C10H8FNO2S [P-1, No. 2] was studied in mBEEF (remark: doubtful: it includes the strain energy of another functional's geometry), where its formation energy per atom equals -0.2 eV per atom. Within r2SCAN+rVV10, intermetallic NiCo2Cu2Al [Imm2, No. 44] (keeping the IrCo2Cu2Al lattice) is found to have a spin polarization P close to the Fermi level of -50.17 % and a max. atomic spin moment ms of 1.899 μ_B.